First-principles data

open-framework Si (Si24) (Cmcm), Sb on Si's site by the study of a defect (r2SCAN, against HSE06's band edges) => defect formation energy for a midgap Fermi level, minimized over the allowed atomic chemical potentials 0.64 eV, defect formation energy E_f (most stable site, E_F at mid-gap, growth conditions favoring the defect) 0.64 eV
tetragonal Ag2BeGeSe4(101) surface (I-4, No. 82) by r2SCAN+rVV10 => surface energy per unit area 0.50 J m-2
Hf2AlB (P63/mmc) by r2SCAN meta-GGA => calculated bandgap energy 0.00 eV
Li2HfWO6 (R3) by r2SCAN meta-GGA => E_form -2.79 eV atom⁻¹